Computed values

gas-phase formation of In(CH3)I2 and CH4 from In(CH3)2I and HI by protonolysis by PBE0-D3(BJ)//ωB97X-D3(BJ) (remark: the same calculation in ωB97M-V missed its lab check on activation energies) => activation enthalpy at 298 K relative to the separated reactants on the singlet surface 18.9 kJ/mol
gas-phase reaction Mo(MeCp)(CO)(NO) + SiF(OH)(OSiH3)2 → MoH(OSiF(OSiH3)2)(MeCp)(CO)(NO), second reactant: a molecular model of a silanol beside a fluoride; surface modeled: silica by PW6B95-D3(BJ)//ωB97X-D3(BJ) (remark: not checked against measurements) => activation enthalpy at 298 K relative to the separated reactants on the singlet surface -35.8 kJ/mol
the gas-phase protolysis GeH2(NH2)2 + NH3 → GeH(NH2)3 + H2 by PBE0-D3(BJ)//ωB97X-D3(BJ) (remark: the same calculation in ωB97M-V missed its lab check on activation energies) => activation enthalpy at 298 K relative to the separated reactants on the singlet surface 146.4 kJ/mol
gas-phase formation of PtCl2(CO)2 and CH4 from Pt(CH3)Cl(CO)2 and HCl by protonolysis by CCSD(T)//ωB97X-D3(BJ) (remark: the same calculation in ωB97M-V missed its lab check on activation energies; its basis overbinds saddles with such heavy atoms, so the barrier is probably too low) => activation enthalpy at 298 K relative to the separated reactants on the singlet surface 132.2 kJ/mol
bimolecular gas-phase exchange GeCl4 + In(CH3)3 → GeCl3CH3 + In(CH3)2Cl by PW6B95-D3(BJ)//ωB97X-D3(BJ) (remark: not checked against measurements) => activation enthalpy at 298 K relative to the separated reactants on the singlet surface 59.6 kJ/mol
insertion reaction Sn(CH3)4 + SiF2 → Sn(SiF2CH3)(CH3)3 in the gas phase by ωB97M-V//ωB97X-D3(BJ) (remark: this method missed its lab check on activation energies) => activation enthalpy at 298 K relative to the separated reactants on the singlet surface 82.6 kJ/mol
gas-phase formation of Ni(CH2CHCH2)I and CH3CHCH2 from Ni(CH2CHCH2)2 and HI by protonolysis by CCSD(T)//ωB97X-D3(BJ) (remark: the same calculation in ωB97M-V missed its lab check on activation energies; a large T1 diagnostic; its basis overbinds saddles with such heavy atoms, so the barrier is probably too low) => activation enthalpy at 298 K relative to the separated reactants on the singlet surface -5.3 kJ/mol
bimolecular gas-phase exchange Ga(C2H5)3 + SiCl(CH3)3 → Ga(C2H5)2Cl + Si(CH2CH3)(CH3)3 by PBE0-D3(BJ)//ωB97X-D3(BJ) (remark: not checked against measurements) => activation enthalpy at 298 K relative to the separated reactants on the singlet surface 103.1 kJ/mol
gas-phase silylation reaction Co(CH2CHCH2)(CO)3 + SiHCl3 → Co(SiCl3)(CO)3 + CH3CHCH2 by PBE0-D3(BJ)//ωB97X-D3(BJ) (remark: not checked against measurements; part of the path wasn't followed, so the barrier may be higher) => activation enthalpy at 298 K relative to the separated reactants on the singlet surface 65.8 kJ/mol
the gas-phase protolysis VOCl3 + H2O2 → VO(OOH)Cl2 + HCl by PBE0-D3(BJ)//ωB97X-D3(BJ) (remark: the same calculation in ωB97M-V missed its lab check on activation energies) => activation enthalpy at 298 K relative to the separated reactants on the singlet surface 41.5 kJ/mol
gas-phase formation of Rh(NH2)2F4 and HF from Rh(NH2)F5 and NH3 by protonolysis by PW6B95-D3(BJ)//ωB97X-D3(BJ) (remark: the same calculation in ωB97M-V missed its lab check on activation energies; spin-contaminated) => 298 K activation enthalpy along the spin-quartet route from the free reactants -18.4 kJ/mol
gas-phase oxidative addition Ru(cod)(CO)2 + CH3CH2I → Ru(C2H5)(cod)I(CO)2, cod: 1,5-cyclooctadiene by r2SCAN-D4//ωB97X-D3(BJ) (remark: the same calculation in ωB97M-V missed its lab check on activation energies; backside and radical paths weren't searched) => activation enthalpy at 298 K relative to the separated reactants on the singlet surface 56.4 kJ/mol
bimolecular gas-phase exchange SiBr2(CH3)2 + Al(CH3)3 → SiBr(CH3)3 + Al(CH3)2Br by PW6B95-D3(BJ)//ωB97X-D3(BJ) (remark: not checked against measurements) => activation enthalpy at 298 K relative to the separated reactants on the singlet surface 74.9 kJ/mol
gas-phase protolysis TiCpCl3 + HBr → TiCpBrCl2 + HCl by PW6B95-D3(BJ)//ωB97X-D3(BJ) (remark: the same calculation in ωB97M-V missed its lab check on activation energies) => activation enthalpy at 298 K relative to the separated reactants on the singlet surface 46.6 kJ/mol
gas-phase formation of SiH2(CH3)2 and CH4 from SiH(CH3)3 and H2 by protonolysis by CCSD(T)//ωB97X-D3(BJ) (remark: the same calculation in ωB97M-V missed its lab check on activation energies) => activation enthalpy at 298 K relative to the separated reactants on the singlet surface 302.3 kJ/mol
the gas-phase protolysis RhF6 + CH3OH → Rh(CH3O)F5 + HF by r2SCAN-D4//ωB97X-D3(BJ) (remark: the same calculation in ωB97M-V missed its lab check on activation energies; a structure keeps a stray imaginary mode) => 298 K activation enthalpy along the spin-quartet route from the free reactants 16.7 kJ/mol
gas-phase abstraction Ta((CH3)3CN)(N(CH3)2)3 + CH3 → Ta((CH3)3CN)(CH3NCH2)(N(CH3)2)2 + CH4 by PBE0-D3(BJ)//ωB97X-D3(BJ) (remark: the same calculation in ωB97M-V missed its lab check on activation energies) => doublet TS enthalpy relative to isolated reactants (T = 298 K) 17.9 kJ/mol
gas-phase formation of PtI2(CO)2 and CH4 from Pt(CH3)I(CO)2 and HI by protonolysis by r2SCAN-D4//ωB97X-D3(BJ) (remark: the same calculation in ωB97M-V missed its lab check on activation energies) => activation enthalpy at 298 K relative to the separated reactants on the singlet surface 75.1 kJ/mol
the gas-phase protolysis MoBr4 + (CH3)3CNH2 → Mo((CH3)3CNH)Br3 + HBr by PW6B95-D3(BJ)//ωB97X-D3(BJ) (remark: the same calculation in ωB97M-V missed its lab check on activation energies) => enthalpy barrier at 298 K with respect to the free reactants on the triplet potential energy surface 38.8 kJ/mol
gas-phase abstraction Cu(P(CH3)3)(acac) + O → Cu(P(CH2)(CH3)2)(acac) + OH, acac: acetylacetonate by PBE0-D3(BJ)//ωB97X-D3(BJ) (remark: the same calculation in ωB97M-V missed its lab check on activation energies; the saddle lies below the separated products) => enthalpy barrier at 298 K with respect to the free reactants on the triplet potential energy surface -130.1 kJ/mol
gas-phase reaction Ru(dmpd)2 + Si(OH)(NH2)3 → Ru(OSi(NH2)3)(dmpd) + Hdmpd, second reactant: a molecular model of a silanol on nitride; surface modeled: silicon nitride; Hdmpd: 2,4-dimethyl-1,3-pentadiene, dmpd: 2,4-dimethylpentadienyl by ωB97M-V//ωB97X-D3(BJ) (remark: not checked against measurements; the saddle lies below the separated products) => activation enthalpy at 298 K relative to the separated reactants on the singlet surface 63.6 kJ/mol
gas-phase ligand exchange Al(CH3)2Cl + Si(CH3)3(N(CH3)2) → Al(N(CH3)2)(CH3)2 + SiCl(CH3)3 by PW6B95-D3(BJ)//ωB97X-D3(BJ) (remark: not checked against measurements) => activation enthalpy at 298 K relative to the separated reactants on the singlet surface 22.7 kJ/mol
gas-phase H2S activation by Mo(CO)5 through oxidative addition to yield MoH(SH)(CO)5 by CCSD(T)//ωB97X-D3(BJ) (remark: the same calculation in ωB97M-V missed its lab check on activation energies; its basis overbinds saddles with such heavy atoms, so the barrier is probably too low) => activation enthalpy at 298 K relative to the separated reactants on the singlet surface -10.3 kJ/mol
bimolecular gas-phase exchange SiH2ClCH2CH3 + Zn(C2H5)2 → SiH2(CH2CH3)2 + Zn(C2H5)Cl by r2SCAN-D4//ωB97X-D3(BJ) (remark: not checked against measurements) => activation enthalpy at 298 K relative to the separated reactants on the singlet surface 80.0 kJ/mol
bimolecular gas-phase exchange TiF4 + BBr3 → TiBrF3 + BBr2F by PW6B95-D3(BJ)//ωB97X-D3(BJ) (remark: not checked against measurements) => activation enthalpy at 298 K relative to the separated reactants on the singlet surface 18.3 kJ/mol
gas-phase formation of Ta(CH3O)3Cl2 and CH4 from Ta(CH3O)2(CH3)Cl2 and CH3OH by protonolysis by ωB97M-V//ωB97X-D3(BJ) (remark: this method missed its lab check on activation energies) => activation enthalpy at 298 K relative to the separated reactants on the singlet surface 1.7 kJ/mol
vapor-phase conversion of Al(CH3)3 and CF3 into Al(CH2)(CH3)2 and CHF3 by an abstraction mechanism by PBE0-D3(BJ)//ωB97X-D3(BJ) (remark: the same calculation in ωB97M-V missed its lab check on activation energies) => doublet TS enthalpy relative to isolated reactants (T = 298 K) 20.6 kJ/mol
oxygen atom transfer between Co(CH2CHCH2)(CO)2 and N2O to give CoO(CH2CHCH2)(CO)2 and N2 in the gas phase by PW6B95-D3(BJ)//ωB97X-D3(BJ) (remark: the same calculation in ωB97M-V missed its lab check on activation energies; a far lower saddle may exist) => enthalpy barrier at 298 K with respect to the free reactants on the triplet potential energy surface 113.3 kJ/mol
gas-phase protolysis NiCp2 + CH3SH → Ni(CH3S)Cp + CpH by ωB97M-V//ωB97X-D3(BJ) (remark: this method missed its lab check on activation energies) => enthalpy barrier at 298 K with respect to the free reactants on the triplet potential energy surface 75.2 kJ/mol
insertion reaction SiH(CH3)3 + GeH2 → CH3GeH2SiH(CH3)CH3 in the gas phase by CCSD(T)//ωB97X-D3(BJ) (remark: the same calculation in ωB97M-V missed its lab check on activation energies; its basis overbinds saddles with such heavy atoms, so the barrier is probably too low) => activation enthalpy at 298 K relative to the separated reactants on the singlet surface 63.2 kJ/mol
the gas-phase protolysis TaCp(CO)4 + CH3OH → Ta(CH3O)(CO)4 + CpH by PBE0-D3(BJ)//ωB97X-D3(BJ) (remark: the same calculation in ωB97M-V missed its lab check on activation energies; the saddle lies below the separated products) => activation enthalpy at 298 K relative to the separated reactants on the singlet surface 105.3 kJ/mol
gas-phase ligand exchange Rh(hfac)(CO)2 + Zn(C2H5)2 → Rh(C2H5)(CO)2 + Zn(C2H5)(hfac), hfac: hexafluoroacetylacetonate by r2SCAN-D4//ωB97X-D3(BJ) (remark: not checked against measurements) => activation enthalpy at 298 K relative to the separated reactants on the singlet surface -1.1 kJ/mol